Computed values

| compound | case | theory | remark | deformation energy of the surface [eV] | deformation energy of the adsorbate [eV] | interaction energy of the deformed adsorbate and surface [eV] | nonlocal dispersion term of the adsorption energy [eV] | zero-point energy change on adsorption [eV] | highest harmonic wavenumber of the adsorbate [cm-1] |
|---|---|---|---|---|---|---|---|---|---|
| MoOCl4 adsorbed on Ru(0001), with a quarter layer of O in hcp hollows (2×2) | coverage 0.99 per nm², intact | r²SCAN+rVV10 | at best metastable, as a reacted form is lower in r2SCAN+rVV10 | 0.33 | 2.58 | -6.43 | -0.85 | 0.01 | 778 |
| AsH3 adsorbed on amorphous HfO2 with 6.7 OH per nm² | coverage 0.84 per nm², intact | r²SCAN+rVV10 | one small patch, and a learned potential made the glass | 0.05 | 0.01 | -0.59 | -0.26 | 0.04 | 2230 |